First-principles data

| Compound | Case | Method | Remark | Length of the shortest adsorbate-to-surface H-N bond [Å] |
|---|---|---|---|---|
| atomic H adsorbed on α-cristobalite SiO2(101) with 4.9 NH2 per nm² | coverage 0.61 per nm² | r2SCAN+rVV10 | the surface is metastable, as it has a lower form | 1.03 |